## bare GaAs(110), surface As atom (bonded to 3 Ga, and to Zr of the adsorbate; 0.1 Å below the adsorbate-free surface's top heavy atom) beside intact adsorbed ZrCp(NMe2)3, coverage 0.74 per nm²
PBEsol ΔSCF on r2SCAN+rVV10 geometries results
remark: its lab check passed, but had no case like this
core-level As 3d5/2 binding-energy shift (relative to the substrate's own line): -0.33 eV